| compound | symmetry | system | functional | remark | result |
|---|---|---|---|---|---|
| rhombohedral Ti2GaC | #166 | (11-20) face, 7.6 Å film | r2SCAN | - | nearest-neighbor distance averaged over all atoms 2.214 Å; z_max − z_min of the slab's atomic positions 6.035 Å; minimum interatomic distance 2.019 Å |
| cubic Hf6PtBi | #200 | Fe-on-Pt substitution (FePt), 1 in 4 | PBEsol | - | DOS near EF (about ±0.4 eV) 0.969 states/eV per atom; degree of spin polarisation around EF -8.03 %; net spin magnetisation per cell 1.031 Bohr magnetons; largest local magnetic moment (spin contribution) 1.619 Bohr magnetons |
| RuCuZn2 | P4/mmm | - | rMS-RPBEl | - | DOS near EF (about ±0.4 eV) 0.387 states/eV per atom |
| SnGeSe4 | - | 2D sheet | r2SCAN | - | ionisation energy 6.15 eV |
| hexagonal MgZnO2 | #186 | neutral Zn vacancy (VZn), 32-atom cell | PBEsol+SOC | - | net spin magnetisation per cell 1.988 Bohr magnetons; largest local magnetic moment (spin contribution) 0.389 Bohr magnetons; maximum absolute local orbital moment 0.007 Bohr magnetons |
| 2H-NbS2 | P63/mmc | Se substituting for S, 1 in 16 | MS-B86bl | doubtful: the cells may differ in a second way, such as a distortion that only some of them made, so their differences needn't come from the stated change | DOS near EF (about ±0.4 eV) 0.636 states/eV per atom |
| triclinic CuTa2O6 (copper(II) tantalate) | #2 | (001) face, 5.9 Å film | rMS-RPBEl | not the ground state | magnetic moment 0.11 μB/atom |
| monoclinic InHBr | #12 | (010) face, 13.1 Å film | HSE06 | - | ionisation energy 5.78 eV |
| monoclinic InMnF3 | #12 | (100) face, 21.6 Å film | PBEsol | not the ground state | largest local magnetic moment (spin contribution) 4.286 Bohr magnetons |
| Ta3Nb4Rh | - | film with its surfaces parallel to the (110) planes, about 9 Å thick, with V for the outermost Nb | HSE06 | doubtful | vacuum work function 4.06 eV |
| orthorhombic MnB4O7 (manganese tetraborate) | #63 | Si-on-B substitution (SiB) (site 1 of 2), 1 in 16 | LDA | - | net spin magnetisation per cell 19 Bohr magnetons; largest local magnetic moment (spin contribution) 4.346 Bohr magnetons |
| rhombohedral Zr4NbN5 | #166 | neutral Zr vacancy (VZr) (site 2 of 2), 30-atom cell, from the pure elements | PBEsol | - | E_form 3.65 eV |
| monoclinic Fe2Ir5Ni2 | #12 | - | PBEsol | not the ground state | mean atomic volume 12.8 Å^3/atom |
| cubic TiCo4Cu | #216 | Pt-on-Cu substitution (PtCu), 1 in 4 | PBEsol | - | ΔE_sub -1.02 eV |
| MgCdSSe | Pmc21 | - | r2SCAN | - | mean atomic volume 25.7 Å^3/atom |
| HfAs | Cmcm | (001) surface, 4.4 Å film | r2SCAN | - | surface energy per unit area 1.32 J/m^2 |
| orthorhombic CrSCl (chromium sulfide chloride) | #59 | 2D sheet, 1 layer | HSE06 | - | magnetic moment 1.00 μB/atom |
| Ta5W4Zn | - | film with its surfaces parallel to the (101) planes, about 13 Å thick ({510} on the underlying cubic axes), with Hf for the outermost Ta | HSE06 | - | vacuum work function 3.80 eV |
| monoclinic In2B3N5 | #8 | neutral N vacancy (VN) (site 5 of 5), 30-atom cell, from the pure elements | HSE06 | doubtful: it includes the strain energy of another functional's geometry | E_form 4.46 eV |
| hexagonal NaBC | #194 | (11-20) face, 4.2 Å film | HLE17 | - | ionisation energy 3.73 eV |
| cubic AuInCr4S8 | #216 | neutral Cr self-interstitial (Cr_i), 28-atom cell | r2SCAN | doubtful: the moment doesn't fit the electron count, so bands are partly filled on this k-mesh | net spin magnetisation per cell 29.1 Bohr magnetons; largest local magnetic moment (spin contribution) 3.483 Bohr magnetons |
| rhombohedral Np2NSb | #166 | C-on-N substitution (CN), 25% C | HISS | - | net spin magnetisation per cell 28.61 Bohr magnetons; largest local magnetic moment (spin contribution) 3.276 Bohr magnetons |
| tetragonal LaYBi | #129 | (100) face, 11.5 Å film | HSE06 | - | theoretical band gap Eg 0.00 eV |
| orthorhombic Cu2SiS3 | #36 | (100) face, 5.4 Å film | LDA | - | ionisation energy 5.45 eV |
| tetragonal Cs2Rb2OBr2 | #139 | - | LDA | doubtful: it includes the strain energy of another functional's geometry | ΔHf -1.68 eV/atom |
| CdHg3ZnTe5 | R3m | (11-20) surface, 6.8 Å film | BEEF-vdW | doubtful: it includes the strain energy of another functional's geometry | surface energy per unit area 0.19 J/m^2 |
| cubic AuCu4Sn | #216 | neutral Au vacancy (VAu), 24-atom cell | vdW-DF2 | - | DOS near EF (about ±0.4 eV) 0.409 states/eV per atom |
| tetragonal LaY4Ag | #123 | Pd-on-Ag substitution (PdAg), 1 in 4 | r2SCAN | - | lattice parameter a 3.665 Å; lattice constant c 13.65 Å; average distance from the dopant site to its 8 nearest neighbors 3.070 Å; relative change in mean atomic volume -1.241 % |
| tetragonal HfTa2Si2 | #127 | neutral Si antisite on the Hf site (SiHf), 40-atom cell, from the pure elements | r2SCAN | - | E_form 3.27 eV |
| TaAs2 (tantalum diarsenide) | - | film with its surfaces parallel to the (101) planes, about 10 Å thick, with Si for the outermost As | LDA | - | DOS near EF (about ±0.2 eV) 0.419 states/eV per atom |
| monoclinic Sb4O2S2TeSe | #8 | - | SevenNet-0+D3(BJ) (machine-learned potential) | - | ΔHf -0.62 eV/atom |
| monoclinic Cu2HgIn2S5 | #8 | (010) face, 7.9 Å film | PBEsol | - | electron affinity (EA) 4.50 eV |